First-principles data

Within r2SCAN, MnCo5Zn2 in I4/mmm, No. 139 is found to have a states at the Fermi level of 0.44 per eV per atom.
Within r2SCAN+rVV10, FrHfCl14 in P1, No. 1 is found to have a states at the Fermi level of 0.49 per eV per atom.
Within r2SCAN, Zn3Al2 in Fddd, No. 70 is found to have a states at the Fermi level of 0.25 per eV per atom.
Within r2SCAN, Y2Ir2Ga in Immm is found to have a states at the Fermi level of 0.50 per eV per atom.
Within r2SCAN, La2TaIr3 in R-3m, No. 166 is found to have a states at the Fermi level of 0.55 per eV per atom.
Within r2SCAN, Mn6ZnGe6 in P6/mmm, No. 191 is found to have a states at the Fermi level of 0.31 per eV per atom.
Within r2SCAN, TlCoMnSe3 in P21/m is found to have a states at the Fermi level of 0.16 per eV per atom.
MnNi4Ga in C2/m was studied in r2SCAN, where its states at the Fermi level equals 0.65 per eV per atom.
MnPt4Al3 in R-3m, No. 166 was studied in r2SCAN, where its states at the Fermi level equals 0.28 per eV per atom.
Ni5B3 in I4/mcm, No. 140 was studied in r2SCAN, where its states at the Fermi level equals 0.45 per eV per atom.
Nb6WRh in I4/mmm, No. 139 was studied in r2SCAN, where its states at the Fermi level equals 0.65 per eV per atom.
MgAg4Ga3 in C2/m, No. 12 was studied in r2SCAN, where its states at the Fermi level equals 0.29 per eV per atom.
Within r2SCAN, Lu5Pd2Sb in I4/mcm, No. 140 is found to have a states at the Fermi level of 0.44 per eV per atom.
Ca2Ir2Ge2B in C2/m, No. 12 was studied in r2SCAN, where its states at the Fermi level equals 0.25 per eV per atom.
Sr2MgAu2 in C2/m, No. 12 was studied in r2SCAN, where its states at the Fermi level equals 0.51 per eV per atom.
SrIn3Sn in Cmcm, No. 63 was studied in r2SCAN, where its states at the Fermi level equals 0.29 per eV per atom.
Ti12ZnIn3 in P4/mmm was studied in r2SCAN, where its states at the Fermi level equals 0.62 per eV per atom.
Sc3Ni5Ga6 in Pmmn, No. 59 was studied in r2SCAN, where its states at the Fermi level equals 0.55 per eV per atom.
Within r2SCAN, Co2TiIn in Fm-3m, No. 225 is found to have a states at the Fermi level of 0.29 per eV per atom.
Pd5Te in C2/m was studied in r2SCAN, where its states at the Fermi level equals 0.67 per eV per atom.
Within r2SCAN, TaMnB3 in Cmcm, No. 63 is found to have a states at the Fermi level of 0.26 per eV per atom.
Within r2SCAN, La2Pt3GaSn4 in P-4m2 is found to have a states at the Fermi level of 0.35 per eV per atom.
Within r2SCAN, CaPd2Ag10 in Fmmm is found to have a states at the Fermi level of 0.30 per eV per atom.
Within r2SCAN, Sr2Pd4CuSi3 in P-4m2, No. 115 is found to have a states at the Fermi level of 0.48 per eV per atom.
Ta3C2 in R-3c was studied in r2SCAN, where its states at the Fermi level equals 0.50 per eV per atom.
Ca2Pd2P in C2/c, No. 15 was studied in r2SCAN, where its states at the Fermi level equals 0.25 per eV per atom.
Within r2SCAN, HfV2Ga4 in I4/mmm is found to have a states at the Fermi level of 0.17 per eV per atom.
Within r2SCAN+rVV10, RbAgHgCl5 in C2/c is found to have a states at the Fermi level of 0.074 per eV per atom.
Rh3Ga in Pmmn, No. 59 was studied in r2SCAN, where its states at the Fermi level equals 0.80 per eV per atom.
Within r2SCAN, Ba2Cu4Zn5 in C2/m, No. 12 is found to have a states at the Fermi level of 0.43 per eV per atom.
Within r2SCAN, Li3Sr3Ni4N4 in Immm, No. 71 is found to have a states at the Fermi level of 0.42 per eV per atom.
La4PtPTe2 in P2/m, No. 10 was studied in r2SCAN+rVV10, where its states at the Fermi level equals 0.75 per eV per atom.